[r2SCAN meta-GGA] L12 PdAu3 in Pm-3m: K_0 = 161 GPa
[PET-MAD-S 1.6 (machine-learned potential)] LuYOsZn in F-43m: longitudinal wave velocity of the polycrystalline aggregate = 3.651 km s⁻¹, shear sound speed (polycrystalline) = 1.814 km s⁻¹, θ_D^el = 223.6 K
[DFT (PBEsol)] ScBi2FeO6 in R3, (0001) biaxial strain, ε = -1% (remark: not the ground state): volume = 12.8 Å3/atom
[HSE06@PBE] MoSeTe in Pm, (001) biaxial strain, ε = +0.8%: calculated VBM–CBM gap = 1.10 eV
[DFT (PBE)] Mn2FeCo9 in P4/mmm: DOS near E_F (about ±0.4 eV) = 1.429 states/eV per atom, spin polarization near the Fermi level = -27.17 %, highest spin magnetic moment among all atomic sites = 2.657 Bohr magnetons
[DFT-LDA] Hf2ZrNb3N6 in P3m1, (0001) biaxial strain, ε_∥ = +2%, ε_⊥ = 0: DOS near E_F (about ±0.4 eV) = 0.399 states/eV per atom, strain energy E_s = 18.32 meV atom⁻¹, average of the two in-plane principal stresses (tension taken as positive) = 13.33 GPa
[DFT-LDA] Sb4Se3Te3, 2D sheet: electron affinity χ = 4.87 eV
[DFT (PBE)] ZrSi2O6 in C222: calculated VBM–CBM gap = 5.01 eV
[PET-OMAD-S (machine-learned potential)] GaScBN3 in P3m1: volume = 10.4 Å3/atom
[SevenNet-0 (machine-learned potential)] Zr2N2O in I4/mmm: isotropic shear modulus μ (Hill approximation) = 27.46 GPa, Hill-averaged Young's modulus = 77.01 GPa, largest normal-mode wavenumber at the simulation cell's Brillouin-zone center = 755.2 cm^-1, VRH Poisson's ratio = 0.403, longitudinal wave velocity of the polycrystalline aggregate = 6.396 km s⁻¹, shear sound speed (polycrystalline) = 2.583 km s⁻¹
[PET-OMat-S (machine-learned potential)] TiVO4 in Pc, (010) biaxial strain, ε = -1.5%: volume = 10.4 Å3/atom
[DFT (PBEsol)] SnGeSe2, sheet, +0.8% uniaxial strain in its plane, at right angles to a shortest lattice vector: lowest optical-branch frequency at the BZ center (negative for an imaginary mode) = 58.82 cm^-1
[DFT (PBEsol)] LaYO3 in P3m1, +1% uniaxial strain along [0001] (remark: doubtful): harmonic mean of the directional hole effective masses = 1.681 m_0
[non-SCC DFTB (tight binding)] low quartz (SiO2): energy per atom referenced to the P6222 structure = -3.51 meV atom⁻¹
[GLLB-SC] SnSi9 in I-4: harmonic mean of the directional hole effective masses = 0.230 m_0
[RPBE+D3] HgBrI in P-4m2 (remark: doubtful: it includes the strain energy of another functional's geometry): formation energy = -0.42 eV atom⁻¹